Computed values

We ran r2SCAN meta-GGA on the (0 0 1) facet of Sr2Ca3Cr2O7 [Immm, no. 71] and found that its E_surf is 0.83 J/m2.
We ran DFT (PBEsol) on the (112) surface of Ba5Ge3 [P4/ncc] and found that its E_surf is 0.47 J/m2.